Simulation summary

r2SCAN+rVV10 gives rock-salt SnSe (space group Fm$\bar{3}$m) (remark: doubtful) a total-energy difference E − E_Pnma of 27.94 meV atom⁻¹.

PBEsol gives orthorhombic SrZrO$_3$ (space group Cmcm) a total-energy difference E − E_Pnma of 7.77 meV atom⁻¹.